Calculated properties

Crystal  Space group  System  Method  Highest spin moment of any atom [Bohr magnetons]
Ba3CoTa2O9  P-3m1  -  BEEF-vdW  2.602
FeCaO2  P4/mmm  -  HSEsol  3.696
CsKRhF6  P3m1  -  hybrid DFT (HSE06)  0.805
Mn2PbBr6  C2/m  2D form, 1-layer-thick film  HISS  4.698